At the r²SCAN level, K2AlBZrO6 [#160] (remark: doubtful: it includes the strain energy of another functional's geometry) shows an E_mix (ref. K2B2ZrO6 and K2Al2ZrO6, both R-3m) of 29.24 meV atom⁻¹.